DFT (r2SCAN) gives W2Mo2Co (P1) a magnetic moment of 0.44 μB/atom.